Crystal & System & Theory & Remark & Bader charge of that O [e] \\
\hline
interstitial O in amorphous InGaZnO4 of low density (5.24 g/cm³) & charge -1, with O bonded to Zn at 2.02 Å, In at 2.27 Å, In at 2.27 Å & DFT (r2SCAN) & a learned potential made the glass & -1.07 \\